InGaZnO4 in the amorphous state, Zn atom (bonded to 4 O at 1.88 to 2.23 Å), defect-free, quenched sample 4 | LAK on r²SCAN geometries (remark: such values missed their lab check; a learned potential made the glass) | quadrupole coupling C_Q of ⁶⁷Zn: 24.5 MHz